Calculated properties

Zn4STe3 (P3m1), Ga substituting for Zn (site 4 of 4), 1 in 16 by r²SCAN -> substitution energy E$_{sub}$ 1.33 eV